Simulation summary

Q: What does PBE give for ScHf3Al12 (space group P4mm)?
A: The volume is 17.3 Å³/atom.

Task: estimate the PW91 result for HfRuSi4 (space group Amm2, orthorhombic) (under an applied pressure of 4 GPa).
Answer: volume 14.6 Å³/atom